Calculated properties

α-Al2O3 in R-3c, F on O's site next to F on O's site, charge -1, spin 1/2, about C1 symmetry, nucleus: F with 3 Al at 1.83 to 2.11 Å and 1 F at 2.06 Å, part of the defect, 3.01 Å from the atom with the most spin | HSE06 (remark: this charge is never the stable one; in a test radical the isotropic part was over 25% off the all-electron value) | ¹⁹F isotropic hfc constant -1.58 MHz | ¹⁹F dipolar hyperfine coupling T (A∥ = A_iso + 2T) 0.93 MHz